First-principles data

crystal, space group, method, DOS within ~0.4 eV of E_F [states/eV per atom]
Y3Pt4, #148, r2SCAN, 0.395
AgCuSn2, P-3m1, PBEsol, 0.336